Calculated properties

r2SCAN+rVV10 predicts that CsNaS (P4/nmm, no. 129) has an ε_s of 8.1.
DFT-r2SCAN gives ScNiAl4 (Cmcm, no. 63) a line resistivity at 8 nm linewidth and 300 K (square cross-section, r2SCAN) of 21.9 μΩ cm.
DFT-r2SCAN predicts that Ba2PbThO6 (R-3, no. 148) has a total magnetic moment per atom of 0.00 μ_B/atom.
r2SCAN with spin-orbit coupling gives W2O5Cl2 (Cmm2) a spin splitting at the top of the valence band with the r2SCAN meta-GGA of 4 meV, a CB-edge spin splitting Δ_c from r2SCAN of 2 meV, a Rashba parameter at the conduction band minimum (r2SCAN) of 0.14 eV Å, a uniaxial spin fraction at the CB edge (r2SCAN) of 99 % and an overall single-axis fraction of the CBM spin texture (r2SCAN) of 99 %.
DFT-r2SCAN gives LaAuCd (P-62m, no. 189) a ΔH_f of -0.74 eV per atom.
DFT-HSE06 gives double perovskite Ba2LuTaO6 a total magnetic moment per atom of 0.00 μ_B/atom.
r2SCAN+rVV10 predicts that ThAl3 (P63/mmc) has an ω_p,max of 5.17 eV and a plasma frequency anisotropy ω_p,max/ω_p,mid of 1.2.
DFT-r2SCAN predicts that SnBiPo (P4/nmm, no. 129) (wavelength: 250, thickness: 10) has a b* of -1, a chroma in the L*a*b* color space of 1, an α_sol (flat surface) of 15 %, a daylight transmittance at a film thickness of 10 nm of 19 %, a width of the photon-energy interval showing hyperbolic behaviour of 0.00 eV and a difference in %R between polarizations (λ = 250 nm) of 13 points.
DFT-PBEsol predicts that Heusler Ru2TaGa (Fm-3m) has an atomic volume of 14.4 A^3/atom.
r2SCAN+rVV10 predicts that CsSnIBr2 (Pmc21, no. 26) has a decomposition energy ΔE_d (compound minus competing phases) of 7 meV atom⁻¹.
evGW0 from PBE predicts that RbCaIrH6 (F-43m, no. 216) has an E_g^dir (evGW₀) of 5.47 eV.
r2SCAN+rVV10 gives (C3H9S)2(B12H12) (R-3) an atomic volume of 11.6 A^3/atom.
HSE06+D3 gives Na2HSI (R3m, no. 160) a ΔH_f of -1.08 eV per atom.
Boltzmann equation in r2SCAN+rVV10 predicts that CsIn3Al2Te8 (C2/m, no. 12) (temperature: 300) has a directionally averaged lattice thermal conductivity κ_L at 300 K from the r2SCAN phonon BTE of 0.65 W m⁻¹ K⁻¹, a worst-direction phonon thermal conductivity k_ph at 300 K (Boltzmann transport, r2SCAN) of 0.26 W m⁻¹ K⁻¹ and a highest-to-lowest directional ratio of lattice thermal conductivity κ_l at 300 K obtained by solving the BTE with r2SCAN force constants of 4.98.
DFT-PBEsol predicts that Zr2PI2 (P-3m1, no. 164) has a logarithmic average phonon frequency ω_log of 14.0 meV and a twice the first moment of the Eliashberg function α²F(ω) of 92 meV².
r2SCAN+rVV10 gives Sc3RhO6 (R3, no. 146) a ΔH_f of -3.12 eV per atom.